[DFT (PBEsol)] ErMo4Nb (F-43m), uniaxially strained by -2% along [110]: mean atomic volume = 17.6 Å³ per atom